DFT results

CH2C(OH)CHCO adsorbed on Rh(100) / RPBE//rev-vdW-DF2 (remark: the same calculation in rev-vdW-DF2 missed its lab check) / adsorption energy, with more negative values meaning stronger binding: -1.68 eV / ΔE$_{form}$ with CH$_{4}$, H$_{2}$O and H$_{2}$ gases as the energy reference: 5.82 eV
N$_{2}$H$_{4}$/Mo(321) with 1.8 acac nm⁻² preadsorbed, 1.67 nm² cell, acac: acetylacetonate / r2SCAN+rVV10//rev-vdW-DF2 (remark: the same calculation in rev-vdW-DF2 missed its lab check on clean surfaces; the layer has a lower arrangement that the search missed) / adsorption energy, with more negative values meaning stronger binding: -1.91 eV